Calculations on Ta2WB6 (tantalum tungsten boride) (space group R-3m, #166) with RPA@r²SCAN (remark: doubtful: the cell and its end members may not have kept one structure) yield an enthalpy of mixing ΔH_mix from the P6/mmm end members TaB2 and WB2 of 0.540 meV atom⁻¹.